Formula & Case & Functional & Remark & Quadrupole coupling C_Q of ⁷¹Ga [MHz] & Field-gradient asymmetry η \\
\hline
In-Ga-Zn oxide (amorphous, 1:1:2 metal atomic ratio) & Ga atom (neighbours O at 1.81, 1.84 and 1.85 Å; H at 1.69 Å; nearest metal Zn at 2.87 Å; 1.69 Å from the defect) at an O vacancy with one H 3.4 Å away (charge -1; as H on metal; the missing O was bonded to 1 Ga and 3 Zn; the metals nearest to the vacant site are Zn at 1.5 Å, Ga at 1.6 Å, Zn at 2.8 Å, Zn at 3.3 Å and Zn at 3.4 Å) & r2SCAN meta-GGA & such values missed their lab check; a learned potential made the glass; metals trap two of the electrons, and in HSE06 such forms are almost never as stable as charge +1; the sign means little, as η is near 1 & -16.2 & 0.89 \\